compound, symmetry, system, method, result
ZnSc₂Ni intermetallic, P4/mmm, -, vdW-DF-C09, density of electronic states g(E) within roughly 0.4 eV on either side of the Fermi level 0.711 states/eV per atom
ScAu₂Al intermetallic, Fm-3m, "Cd atom occupying an Al lattice site (Cd_Al), 1 out of 8", HSE06, density of electronic states g(E) within roughly 0.4 eV on either side of the Fermi level 0.364 states/eV per atom
CsCl-type AlPd, -, "Nb atom occupying an Al lattice site (Nb_Al), 1 out of 16", LDA, density of electronic states g(E) within roughly 0.4 eV on either side of the Fermi level 0.445 states/eV per atom
TiV₃ intermetallic, Fm-3m, "neutral vanadium vacancy defect (Va_V) (next to 4 Ti and 4 V), calculated in a cell of 32 atoms", LDA, density of electronic states g(E) within roughly 0.4 eV on either side of the Fermi level 1.626 states/eV per atom
Sr₄SbTe₃, Pm-3m, "Pb atom occupying a Sb lattice site (Pb_Sb), 1 out of 4", BEEF-vdW, density of electronic states g(E) within roughly 0.4 eV on either side of the Fermi level 0.501 states/eV per atom
barium rhodium boride BaRh₃B₂, P6/mmm, "Fe atom occupying a Rh lattice site (Fe_Rh), 1 out of 18", HISS, density of electronic states g(E) within roughly 0.4 eV on either side of the Fermi level 0.162 states/eV per atom
LaCuZnGa2, I-4m2, "Ni substituting for Cu, 1 in 5", r²SCAN, density of electronic states g(E) within roughly 0.4 eV on either side of the Fermi level 0.458 states/eV per atom
copper indium aluminum oxide CuIn₄AlO₈, F-43m, -, HSE06, density of electronic states g(E) within roughly 0.4 eV on either side of the Fermi level 0.332 states/eV per atom; largest local magnetic moment (spin contribution) 0.047 μB
MoCrAs2P2, Cm, -, LDA, density of electronic states g(E) within roughly 0.4 eV on either side of the Fermi level 0.425 states/eV per atom
1T-HfTe2, P-3m1, -, LDA, density of electronic states g(E) within roughly 0.4 eV on either side of the Fermi level 0.258 states/eV per atom
lithium iron lead oxide LiFePb₂O₆, R3, "neutral Li vacancy defect (Vac_Li), calculated in a cell of 40 atoms", HSE06, density of electronic states g(E) within roughly 0.4 eV on either side of the Fermi level 0.082 states/eV per atom; spin polarisation of the electronic states near the Fermi level -8.33 %; net spin magnetic moment per cell 5.942 μB; largest local magnetic moment (spin contribution) 1.758 μB
ZrTaC2, P3m1, -, HSE06, density of electronic states g(E) within roughly 0.4 eV on either side of the Fermi level 0.206 states/eV per atom